initially bare Si(100), with buckled dimers (p(2×2)), then modified (added HCl: 6.8 per nm²), recoil ejection of Si2HCl3 from the surface, kick along the outward normal to the group Si2HCl3 as a whole, which has 2 Si-Si bonds to the surface and whose Si lies 3.16 Å below the highest atom, 1.18 nm² cell at 0 K, one trajectory after a recoil of 23.22 eV / r²SCAN molecular dynamics / restoring force on the Si2HCl3 group at t = 9.87 fs: 2.89 eV/Å / restoring force on the Si2HCl3 group at t = 20.24 fs: 3.59 eV/Å / restoring force on the Si2HCl3 group at t = 30.69 fs: 3.46 eV/Å / restoring force on the Si2HCl3 group at t = 41.23 fs: 2.45 eV/Å / restoring force on the Si2HCl3 group at t = 51.91 fs: 1.49 eV/Å / restoring force on the Si2HCl3 group at t = 64.59 fs: 0.65 eV/Å